r²SCAN ΔSCF on r²SCAN+rVV10 geometries gives an S atom (in F2S; bonded to 2 F, and to O of the surface) of reacted SF4 (split into F2OS (with O from the slab, with no bond to the surface), HF (with H from the slab, with no bond to the surface) and F (on Al)) on Al2O3 (amorphous, 7.2 surface OH per nm²) (adsorbed at an areal density of 0.90/nm²) (remark: not checked against measurements; one small patch, and a learned potential made the glass; the surface is metastable, as it has a lower form; other products may be lower) an initial-state contribution to the sulfur 2p3/2 chemical shift from sulfur with 4 bonded fluorine neighbours in SF4 vapour of -2.08 eV.
r²SCAN-D4//ωB97X-D3(BJ) predicts that the gas-phase ion-pair formation e⁻ + GaH3(NH3) → GaH3⁻ + NH3⁺ + e⁻ (remark: not checked against measurements) has a minimum energy thermochemically required for the reaction at 0 K of 10.37 eV.
r²SCAN+rVV10 predicts that wurtzite AlN co-doped with Mg (8.33% of cation sites) and Ti (8.33% of cation sites) ((0001) film, -3% biaxial strain, one Al40Mg4Ti4N48 SQS, lowest-barrier unconstrained switching path found, 48 f.u.) has a volume per cation site at the transition state of 20.96 Å^3, a c/a ratio at the saddle point of 1.702 and a computed band gap (at the transition state) of 2.23 eV.
rev-vdW-DF2 gives F_Mo in MoSi2(10-11) (hexagonal, Si termination, site depth 4.6 Å) (structural relaxation displaces fluorine from the site) (remark: this method missed its lab check on pure metals) a substitution energy ΔE_sub (F source: HF gas minus 0.5 H2, Mo sink: solid Mo) of 3.54 eV.
harmonic transition-state theory on r²SCAN+rVV10//rev-vdW-DF2 predicts that the elementary step CHC(C)O* + * → CC(C)O* + H* on Mo(321) (remark: the same calculation in rev-vdW-DF2 missed its lab check on barriers) has a log10 of the forward rate coefficient in s⁻¹ at 200 °C of 4.4, a log10 of the forward rate coefficient in s⁻¹ at 300 °C of 6.0, a log10 of the forward rate coefficient in s⁻¹ at 400 °C of 7.1 and a log10 of the reverse rate constant in s⁻¹ at 300 °C, per site at unit coverages of 4.2.
r²SCAN-D4//ωB97X-D3(BJ) predicts that the gas-phase dissociation Ta(NEtMe)2 → Ta(NEtMe) + NEtMe (remark: not checked against measurements) has a BDE(0 K) of 3.85 eV.
ωB97M-V//ωB97X-D3(BJ) predicts that the gas-phase ion-pair formation e⁻ + Mo(OMe) → Mo⁺ + OCH3⁻ + e⁻ (remark: not checked against measurements) has a minimum energy thermochemically required for the reaction at 0 K of 8.46 eV.
ωB97M-V//ωB97X-D3(BJ) predicts that the gas-phase dissociation Ta(SiMe3)Cl4⁻ → Ta(SiMe3)Cl3 + Cl⁻ (remark: not checked against measurements) has a ΔE_diss(0 K) of 2.60 eV.
ωB97M-V//ωB97X-D3(BJ) predicts that the homogeneous gas-phase silylation step Al(CH3)2Cl + SiHCl3 → Al(SiCl3)(CH3)2 + HCl (remark: not checked against measurements; the saddle lies below the separated products) has a Δ‡H at 298 K (singlet PES, referenced to separated reactants) of 161.2 kJ/mol.
HSE06 ΔSCF on r²SCAN geometries gives an In atom (with a share of the trapped electrons; neighbours O at 2.05, 2.12, 2.22 and 2.36 Å; nearest metal In at 2.74 Å; 2.78 Å from the defect) at interstitial H (charge -1; as a hydroxyl; nearest metals Ga at 2.4 Å, In at 2.7 Å, In at 2.8 Å, Zn at 3.0 Å and In at 3.0 Å) in amorphous In-Ga-Zn oxide (In:Ga:Zn = 1:1:2) (remark: not checked against measurements; a learned potential made the glass; it may ionize in a larger cell; metals trap two of the electrons, and in HSE06 such forms are almost never as stable as charge +1; includes a lasting rearrangement of the glass; without the cell's charged background, about 0.2 eV higher per unit of positive charge) an In 3d core-level shift (CLS) from the mean In binding energy in the pristine film of -0.51 eV.
LDA gives perovskite-type SrTiO3 in which barium replaces 1 of the strontium atoms in 4 formula units ((001) film at +1% biaxial strain, space group Pm, pseudocubic axes a ≤ b, single domain at 0 K and fixed strain) (remark: the same calculation in r2SCAN+rVV10 missed its lab check; for one orientation of the dopants; the cell is polar, so this may be a frozen ferroelectric's response; omits the quantum motion that keeps real SrTiO3 non-polar) a smallest principal component of the static permittivity tensor of 76.6, a median eigenvalue of the static permittivity tensor εs of 152 and a highest principal value of the static permittivity tensor of 176.
optB88-vdW//rev-vdW-DF2 predicts that the surface reaction TiBr(ads) → Ti(ads) + Br(ads) on Al-terminated Al3Ti(110) (remark: the same calculation in rev-vdW-DF2 missed its lab check; the program warned about an electronic state; the saddle has no imaginary mode on a rigid slab) has an intrinsic activation energy of the surface step, from the adsorbed reactant of 1.22 eV.